First-principles data

DFT-HSE06 gives ScNi2Zn (P4/mmm) a density of states within about 0.4 eV of the Fermi level of 0.260 states/eV per atom. DFT (LDA) predicts that a neutral La vacancy (14-fold site) in La3YGa4 (P4/mmm) (32-atom cell) has a density of states within about 0.4 eV of the Fermi level of 0.749 states/eV per atom. DFT-r2SCAN predicts that Cd substituting for Ga in Nb6CrGa2 (P31m) (1 in 6) has a density of states within about 0.4 eV of the Fermi level of 0.843 states/eV per atom. DFT-PBEsol gives a neutral Cu vacancy (next to 4 As, 2 Cu and 8 Pd) in Pd4Cu3As (I4/mmm) (32-atom cell) a density of states within about 0.4 eV of the Fermi level of 0.420 states/eV per atom. DFT-PBEsol predicts that Hf$_{2}$Ti$_{3}$Ge$_{4}$ (P2$_{1}$/c) has a density of states within about 0.4 eV of the Fermi level of 0.601 states/eV per atom, a shear modulus (Hill average) of 94.76 GPa, a Young's modulus (Hill average) of 234.2 GPa, a Poisson's ratio (Hill average) of 0.235, a longitudinal speed of sound in a polycrystal of 5.551 km/s and a transverse speed of sound in a polycrystal of 3.265 km/s. SOGGA predicts that a neutral Ru vacancy (11-fold site) in ZrRu6P4 (P-6m2) (33-atom cell) has a density of states within about 0.4 eV of the Fermi level of 0.443 states/eV per atom. DFT-PBEsol gives Ta substituting for Sc in Mg2ScZn (I4/mmm) (1 in 10) a density of states within about 0.4 eV of the Fermi level of 0.492 states/eV per atom. MS1 predicts that the point defect $\mathrm{Be_{Ni}}$ in L12 Ni$_{3}$Fe (Pm$\bar{3}$m) (1 out of 24) has a density of states within about 0.4 eV of the Fermi level of 0.625 states/eV per atom, a spin polarisation near the Fermi level of -57.42 % and a largest spin moment on one atom of 3.074 μB.